VAt3 (P63/mcm) | r2SCAN+rVV10 | local magnetic moment on V: 2.13 μ_B | local magnetic moment on At: -0.08 μ_B
Ba2NiF6 (P-3m1) | r2SCAN+U | spacing between the uppermost valence band and the next one of like spin: 0.01 eV
SrYAuSe3 (C2/m, no. 12) | r2SCAN+rVV10 | mean atoms-in-molecules (AIM) charge on Sr: 1.52 e | mean atoms-in-molecules (AIM) charge on Y: 1.96 e | mean atoms-in-molecules (AIM) charge on Au: -0.14 e | mean atoms-in-molecules (AIM) charge on Se: -1.11 e
HfTaNb (I4mm, no. 107) | r²SCAN | G-modulus: 47.5 GPa | Young's modulus of elasticity: 128 GPa | ν: 0.35 | calculated density: 12.9 g/cm3 | bulk modulus −V(∂P/∂V): 145 GPa | universal anisotropy index A^U: 0.20